the antipolar Pbca phase of Hf0.5Zr0.5O2 with Gd substituted on 6.25% of the cation sites and 1.56% of the O sites vacant for charge compensation (clamped to the polar phase's (111) plane at +3% biaxial strain, in its own lowest orientation, one quasi-random Hf15Zr15Gd2O63 cell) was studied in r²SCAN+rVV10 (remark: not checked against measurements), where its shortest axis of the pseudocubic unit cell equals 5.129 Å, its intermediate axis length of the pseudocubic unit cell equals 5.132 Å and its longest pseudocubic lattice parameter equals 5.310 Å.

Within harmonic transition-state theory on r²SCAN+rVV10//rev-vdW-DF2, CH3OH* → CH3* + OH* on Si-terminated tetragonal MoSi2(112) (remark: the same calculation in rev-vdW-DF2 missed its lab check on barriers) is found to have a lg(k_fwd/s⁻¹) at 200 °C of 6.1, a lg(k_fwd/s⁻¹) at 300 °C of 7.6, a lg(k_fwd/s⁻¹) at 400 °C of 8.6, a log10 of the site-normalized backward rate constant in s⁻¹ at unit coverages, 300 °C of -14.0 and a log10 of the reactive uptake coefficient per gas-surface collision at T = 300 °C of -1.9.

the gas-phase dissociation AlCl3(thf)⁺ → AlCl3⁺ + THF (thf: tetrahydrofuran) was studied in ωB97M-V//ωB97X-D3(BJ) (remark: not checked against measurements), where its reaction energy for dissociation at 0 K equals 3.06 eV.

A Si dopant on a Sc site in ordered Sc0.125Al0.875N (Cm, no. 8) (an ordered alloy) was studied in r²SCAN with HSE06 band edges + a polaron self-interaction correction (remark: the host's gap may be too narrow; this method missed its lab check), where its (+1/0) charge transition level above the VBM equals 4.97 eV and its (+1/0) charge transition level below the CBM equals 0.37 eV.

Within r²SCAN, O at the [1-210](10-11) STGB in hcp Ru (tilt axis [1-210], boundary plane (10-11)) (substituting for Ru 2.7 Å from the boundary plane, one solute atom per 0.66 nm²) (remark: this method missed its lab check) is found to have a segregation energy relative to an interstitial site in bulk Ru (negative = favorable segregation) of -0.23 eV.

Within r²SCAN, N on O's site in amorphous In-Ga-Zn oxide (In:Ga:Zn = 2:1:3) (at an O site originally bonded to Ga at 1.78 Å, Zn at 1.88 Å, Zn at 1.97 Å) (remark: a learned potential made the glass; not checked against measurements, and a related check on crystals missed; a single hole may be bound too weakly; one site in one model) is found to have an effective U of the defect of 0.51 eV.

Within HSE06-D3//r²SCAN+rVV10, HCOOH on non-crystalline Al2O3 with 7.2 F per nm² (coverage 0.90 per nm², intact) (remark: not checked against measurements; one small patch, and a learned potential made the glass; the surface is metastable, as it has a lower form) is found to have an adsorption energy, defined as E(adsorbate/surface) − E(surface) − E(free adsorbate) of -1.66 eV.

Within rev-vdW-DF2//r²SCAN+rVV10, RuO4 adsorbed on a full inhibitor layer of butanoic acid (bound by nPrCOOH + OH* → C4H7O2* + H2O; 0.7 per nm²) on SiOCH model surface of methylated a-SiO2 (2.8 Si-CH3/nm², 1.4 OH/nm²) (1.45 nm² cell) (remark: not checked against measurements; one patch of a glass that a learned potential made; the slab may have a lower form) is found to have an energy change on adsorption of the intact molecule (negative if bound) of -0.27 eV.

The etch step *HfF4 + HCl(g) → *HfF4-Cl + H (on 1 O) (HCl splitting its H-Cl bond) on amorphous HfO2 film surface carrying 6.7 fluorine atoms per nm² (at a site where one Hf atom starts bonded to O at 1.96, O at 2.03, O at 2.03, F at 2.16, F at 2.18, F at 2.25, F at 2.43 Å, 1.19 nm² cell) was studied in ωB97M-V//r²SCAN+rVV10 (remark: not checked against measurements; one patch of a glass that a learned potential made; one site of one small amorphous model; the surface is metastable, as it has a lower form), where its pre-reaction adsorption energy, negative for a bound state equals -0.56 eV.

Within ωB97M-V without VV10//ωB97X-D3(BJ), gaseous SnF(dmamp) (name: (1-dimethylamino-2-methyl-2-propoxo)fluorotin) (remark: not checked against measurements) is found to have an orientationally averaged static electronic polarizability of 18.5 Å³.

A Zn atom (neighbours O at 1.93, 1.93, 2.03 and 2.10 Å; nearest metal Ga at 2.74 Å; 2.23 Å from the defect) at an O vacancy (charge +1; the missing O was bonded to 2 In, 1 Ga and 1 Zn; nearest metals In at 1.9 Å, Zn at 2.2 Å, In at 2.4 Å, Ga at 2.6 Å and Ga at 3.7 Å) in a-In–Ga–Zn–O with cation ratio In:Ga:Zn = 2:3:1 was studied in LAK on r²SCAN geometries (remark: a learned potential made the glass; it may ionize in a larger cell; this form is never the stable one in HSE06), where its l = 0 component of the spin population in the atom's PAW augmentation sphere equals 0.004 electrons, its np↑ − np↓ within the atomic PAW sphere equals 0.003 electrons and its d contribution to the atomic spin moment inside the PAW sphere equals 0.009 electrons.

gaseous RhCl(CO) (name: carbonylchlororhodium) was studied in ωB97M-V//ωB97X-D3(BJ) (remark: a ground state's spin is unsure), where its lowest-energy spin multiplicity equals 3.